Calculated properties

[mBJ] Pb4CdS5 (space group I4/mmm, no. 139): hole effective mass (harmonic mean over directions) = 0.310 m_e
[GAM] ZnGaInO4 (space group R3m, no. 160), (11-20) in-plane biaxial strain of +1.5%: hole effective mass (harmonic mean over directions) = 1.174 m_e, strain energy = 3.180 meV per atom, avg. in-plane stress (+ = tension) = 3.520 GPa
[BLYP+D3(BJ)] Ba4Zn2PNAs2 (space group Pm), -0.5% biaxial strain in the (001) plane: hole effective mass (harmonic mean over directions) = 0.264 m_e
[r2SCAN] ScLaO2Se (space group Cmcm, no. 63) (remark: doubtful): hole effective mass (harmonic mean over directions) = 0.690 m_e
[r2SCAN] In2Mg3P4 (space group C2/c, no. 15), external pressure of 6 GPa: hole effective mass (harmonic mean over directions) = 0.515 m_e
[LDA+SOC] Xe (space group Im-3m, no. 229): hole effective mass (harmonic mean over directions) = 1.762 m_e
[r2SCAN] SrRhO6I (space group P312): hole effective mass (harmonic mean over directions) = 3.641 m_e
[r2SCAN] C16H4Cl4P4 (space group P-1, no. 2): hole effective mass (harmonic mean over directions) = 2.078 m_e